With DFT (r2SCAN), we obtain for Ti₂HfVGe₄Si₄ [C222, #21] a calculated band gap of 0.00 eV.
Experiment gives InP (F-43m) a band gap of 1.41 eV. With LAK, we obtain for zinc-blende indium monophosphide a calculated band gap of 1.40 eV.
Calculations on the scandium tantalum niobium oxide Sc₂TaNbO₈ [P1, #1] with hybrid DFT (HSE06) yield a calculated band gap of 4.20 eV.
In experiments on As2O3 (monoclinic, P21/c), the band gap is 4.0 eV. With HSE06@PBE, we obtain for As2O3 [P21/c] a calculated band gap of 4.48 eV.
With HSE06@PBE, we obtain for the (010) surface of AgGaSeTe [Cc] (8.6 Å film) a calculated band gap of 2.08 eV.
Experiment gives MgTe (P63mc) a band gap of 3.49 eV (β, wurtzite, direct). With hybrid DFT (HSE06), we obtain for wurtzite magnesium telluride a calculated band gap of 3.28 eV.
Calculations on Ga3BP4 [P-43m] with DFT (r2SCAN) yield a calculated band gap of 1.37 eV.
Calculations on Ta₂Nb₄CN₂ [C2, #5] with LAK yield a calculated band gap of 0.00 eV.